crystal & symmetry & case & method & result & lab value \\
\hline
RbI & I4/mcm, #140 & - & PBE & E_f -1.47 eV/atom & RbI (cubic, Fm-3m): formation enthalpy = -331.8 kJ/mol (298 K) \\
TlTeBrCl₆ & P3m1, #156 & - & r2SCAN+rVV10 & magnetization M 0.00 Bohr magnetons per atom & - \\
Pd₃AgCd₄ & P4/mmm, #123 & NM calculation & r²SCAN & E_f -0.36 eV/atom & - \\
CsTl₄F₅ & C2/m, #12 & - & r²SCAN & E_f -2.04 eV/atom & - \\
BaSrSnS₄ & Ama2, #40 & - & HSE06 & calculated bandgap energy 3.52 eV & - \\
BeB₂C₂ & Cc, #9 & - & HSE06 & calculated smallest valence-to-conduction band separation at the same k-point 2.29 eV & - \\
Ba2NiTcO6 & Fm-3m & - & r²SCAN & V/N 12.9 Å³ per atom & - \\
NaAlI4 & Pnma & - & r2SCAN+rVV10 & calculated bandgap energy 3.95 eV & - \\